First-principles data

compound  case  method  remark  result
heavily doped ZnSe (F-43m) with 3.12% substitution of Se by As ([As] = 6.9×10²⁰ cm⁻³)  neutral dopants on a regular lattice, r2SCAN cell of the dopant-free crystal, SOC off  DFT (r2SCAN)  not checked against measurements  fraction of spectral weight remaining in the unfolded band at the Fermi surface (FS) 63 %; relative As weight in the band's Fermi-surface states 16 %; Fermi-surface band character from the original atom on the dopant site, before substitution 2.4 %
ZnTe (F-43m) with Br on 6.25% of the Te sites (1.1×10²¹ cm⁻³)  periodic array of neutral dopants, at the undoped r2SCAN+rVV10 lattice, no spin-orbit coupling  HSE06 on r2SCAN geometries  not checked against measurements; the band is ill-defined at some k-points  fraction of spectral weight remaining in the unfolded band at the Fermi surface (FS) 55 %; relative Br weight in the band's Fermi-surface states 6.1 %; Fermi-surface band character from the original atom on the dopant site, before substitution 2.9 %
F-43m 3C-SiC with Se impurities filling 3.12% of the C sites (N_Se = 1.5×10²¹ cm⁻³)  neutral dopants on a regular lattice, r2SCAN cell of the dopant-free crystal, SOC off  DFT (r2SCAN)  not checked against measurements  fraction of spectral weight remaining in the unfolded band at the Fermi surface (FS) 61 %; relative Se weight in the band's Fermi-surface states 4.1 %; Fermi-surface band character from the original atom on the dopant site, before substitution 0.9 %
InGaZnO4 (R3m) containing 3.1×10²¹ cm⁻³ of Br_O defects (6.25% of O sites)  layered crystal, Ga and Zn never sharing a layer, neutral dopant supercell, 3m site bonded to 1 Ga and 3 Zn, cell not relaxed after doping (undoped r2SCAN lattice), no spin-orbit  DFT (r2SCAN)  not checked against measurements; the structure may be peculiar to so small a cell  fraction of spectral weight remaining in the unfolded band at the Fermi surface (FS) 66 %; relative Br weight in the band's Fermi-surface states 1.0 %; Fermi-surface band character from the original atom on the dopant site, before substitution 2.6 %
ZnTe (F-43m) with a substitutional antimony concentration of 1.1×10²¹ cm⁻³ (6.25% of the tellurium sublattice)  periodically repeated neutral impurity, at the pure host's r2SCAN+rVV10 lattice constants, SOC not included  DFT (r2SCAN)  not checked against measurements  fraction of spectral weight remaining in the unfolded band at the Fermi surface (FS) 67 %; relative Sb weight in the band's Fermi-surface states 20 %; Fermi-surface band character from the original atom on the dopant site, before substitution 5.2 %